Formula & System & Theory & Remark & Zr 3d5/2 CLS relative to the substrate component [eV] \\
\hline
hydroxylated monoclinic ZrO2 (-111) facet with 4.5 μ-OH groups per nm² & surface Zr atom (bonded to 7 O, and to O of the adsorbate; 1.7 Å below the adsorbate-free surface's top heavy atom) beside intact adsorbed Si(nPr)(OMe)3, coverage 0.75 per nm² & HSE06 ΔSCF on r²SCAN+rVV10 geometries & its lab check passed, but had no case like this; a bond of the surface opens; less sure for a transition metal in a compound & 0.35 \\